Simulation summary

Q: What does r2SCAN on HSE06 geometries give for the point defect Fe_{Si} in β-silicon nitride [P63/m, No. 176] (charge +1, spin 5/2, about Cs symmetry, nucleus: N with 2 Si at 1.76 Å and 1 Fe at 2.00 Å, 2.0 Å from the atom with the most spin) (remark: a state with opposed spins is lower; not HSE06's ground state; in a test radical the isotropic part was over 25% off the all-electron value)?
A: The ¹⁴N Fermi contact hyperfine constant is 15.2 MHz and the ¹⁴N anisotropic hyperfine constant b (A∥ = a + 2b) is 5.50 MHz.

Q: What does transition-state theory on ωB97M-V//PBE0-D3(BJ) give for the gas-phase reaction InMe2(OtBu) → InMe2(OH) + Me2C=CH2 (remark: not checked against measurements)?
A: The common logarithm of the unimolecular rate coefficient in the high-pressure limit (s⁻¹), 200 °C is -14.0, the common logarithm of the unimolecular rate coefficient in the high-pressure limit (s⁻¹), 300 °C is -9.1 and the common logarithm of the unimolecular rate coefficient in the high-pressure limit (s⁻¹), 400 °C is -5.7.

Q: What does HSE06 on r2SCAN geometries give for a Ga atom (bonded to 4 O; 3.59 Å from the defect) at an O vacancy holding two H (charge +2; as one H on metal and a hydroxyl; the missing O was bonded to 4 Ga; nearest metals Ga at 1.8 Å, Ga at 2.0 Å, Ga at 2.2 Å, Ga at 2.2 Å and Ga at 3.3 Å) in a-In-Ga-O (cation ratio In:Ga = 1:2) (remark: such values missed their lab check; a learned potential made the glass)?
A: The gallium-71 quadrupolar coupling C_Q is -15.1 MHz.

Task: estimate the DD-r2SCAN result for In on Si's site in diamond cubic Si [Fd-3m] (in its lowest form at each charge).
Answer: elastic dipole P at charge -1, Fermi level at the valence band maximum, with P_ij = P δ_ij (positive for expansion of the host) 7.1 eV

Task: estimate the transition-state theory on optB88-vdW//r2SCAN+rVV10 result for the reaction Mo(C6H6)* + H2 → Mo(H2)* + C6H6 (with the co-reactant's H-H bond parted) on amorphous Al2O3 (7.2 OH/nm²) after the reaction Mo(C6H6)2 → Mo(C6H6)* + C6H6 (10 Pa gas pressure, 1.11 nm² cell) (remark: not checked against measurements; an upper limit; its electronic state is in doubt; one patch of a glass that a learned potential made; the adsorbed product is no minimum; the precursor's own reaction is doubtful; the slab has a lower form).
Answer: −k_B d ln k_des/d(1/T) of the gaseous product at 250 °C 0.69 eV and log10 k_des (k_des in s⁻¹) for the gaseous product at 250 °C 8.7

Q: What does one-shot HSE06 on r2SCAN+rVV10 orbitals and geometries give for a free-standing (110) film of 3 cation layers cut from α-PbO2-type (Pbcn) SnO2 (indexed on a 4.7 × 5.7 × 5.2 Å cell, bare) (remark: not checked against measurements; a one-shot gap may be too wide; the k-mesh can miss a band edge)?
A: The mean electron affinity of the two faces is 5.54 eV and the theoretical E_g (counting any surface states) is 2.81 eV.

Q: What does ωB97M-V//ωB97X-D3(BJ) give for the gas-phase dissociation SiH3(Me-amd)⁻ → SiH3 + Me-amd⁻ (Me-amd: N,N'-dimethylacetamidinato) (remark: not checked against measurements; the ion is at best metastable; a dipole-bound anion wouldn't show in this basis)?
A: The dissociation energy (T = 0 K) is 1.52 eV.

Q: What does ωB97M-V/SMD//B3LYP-D4 give for the wet-chemical step in which aqueous OH⁻ breaks the Si-Br bond on post-halogen-etch silicon (modeled as the cluster SiH2(SiH3)-Br) (microsolvated by 3 additional H2O, c(etchant) = 1 mol/L, direct path without an adduct) (remark: this method missed its lab check)?
A: The Gibbs free energy of association of the separated reactants into the reactant complex at 25 °C is 30.7 kJ/mol and the product-complex free energy at 25 °C, referenced to the free reactants is -101.3 kJ/mol.

Q: What does r2SCAN+rVV10 give for polar orthorhombic ZrO2 (space group 29) with cation-site Al at 6.25% and compensating O vacancies on 1.56% of the O sublattice ((111) film, equibiaxial strain +1%, one SQS realization, cell contents Zr30Al2O63)?
A: The average Z*_Born(Al) is 3.37 e, the average Z*_Born(Zr) is 5.32 e and the average Z*_Born(O) is -2.64 e.

Task: estimate the dielectric-dependent range-separated hybrid r2SCAN result for a vacancy of W in free-standing monolayer WSe2 (2H) under 2% biaxial compression (remark: such values missed their lab check).
Answer: trap level E_t − E_v (2-/-) 2.36 eV, trap depth E_c − E_t (2-/-) 0.31 eV and Fermi-level position of the -1/-2 charge-state transition, with the vacuum level as zero -3.34 eV

Q: What does ωB97M-V//ωB97X-D3(BJ) give for ZrCl3(NCO) → ZrCl2(NCO) + Cl (gas phase) (remark: not checked against measurements)?
A: The dissociation energy at 0 K is 4.91 eV.

Task: estimate the r2SCAN + SOC + Boltzmann transport with a constant mean free path result for Zr3As2 [Pnma, No. 62] (r2SCAN-relaxed structure, b < c < a) (remark: the same calculation in r2SCAN missed its lab check; a component's sign depends on the scattering that is assumed).
Answer: ordinary R_H at 295 K (H ∥ a, low-field limit, negative if electron-like) 1.04 ×10⁻¹⁰ m³/C, ordinary R_H (B ∥ b, B → 0, 295 K) -18.9 ×10⁻¹⁰ m³/C, low-field ordinary R_H (295 K, H ∥ c) 5.64 ×10⁻¹⁰ m³/C and orientation-averaged normal Hall coefficient at 295 K (low field, negative for n-type conduction) -4.08 ×10⁻¹⁰ m³/C

Q: What does LDA give for wz-AlN with a cation-site Lu concentration of 4.17% (zero pressure, one Al46Lu2N48 SQS) (remark: the same calculation in r2SCAN+rVV10 missed its lab check)?
A: The ε_∞,⊥ is 4.59 and the out-of-plane optical dielectric constant (parallel to c) is 4.80.

Task: estimate the rev-vdW-DF2 result for the reaction PH* → H* + P* on Ru/Si-terminated CsCl-type RuSi(110).
Answer: breaking P-H bond distance at the TS 1.89 Å, transition-state imaginary-mode wavenumber with immobile slab atoms, sign dropped 305 cm-1, q_Bader(ads) at the TS -0.55 e and change in forward activation energy on including zero-point energy -0.04 eV

Q: What does unimolecular rate theory on r2SCAN-D4//PBE0-D3(BJ) give for gaseous Rh(CH2CHCH2)(CO)2 (10 Pa in 100 Pa N2) (remark: the same calculation in ωB97M-V missed its lab check on main-group rates)?
A: The log10 of the upper limit to the total single-step unimolecular decomposition rate in s⁻¹ at 100 °C is -11.6, the log10 of the upper limit to the total single-step unimolecular decomposition rate in s⁻¹ at 200 °C is -5.3, the log10 of the upper limit to the total single-step unimolecular decomposition rate in s⁻¹ at 300 °C is -1.3, the log10 of the upper limit to the total single-step unimolecular decomposition rate in s⁻¹ at 400 °C is 1.5 and the temperature at which the upper bound on the total single-step unimolecular decomposition rate constant reaches 0.01 s⁻¹ is 280 °C.

Q: What does r2SCAN ΔSCF on r2SCAN+rVV10 geometries give for a surface Si atom (bonded to 3 O and C; 2.2 Å below the surface's top heavy atom; one of 4 alike) of α-cristobalite SiO2(101) with 4.9 Si-CH3 per nm² (remark: its lab check passed, but had no case like this)?
A: The Si 2p3/2 ionization potential (IP, relative to vacuum, aligned to one experimental line) is 107.03 eV, the Si 2p3/2 core-level shift with respect to the substrate line is -0.43 eV, the initial-state part of BE(Si 2p3/2) − BE(substrate Si 2p3/2) is -0.40 eV and the final-state contribution to the Si 2p3/2 core-level shift relative to the substrate peak is -0.03 eV.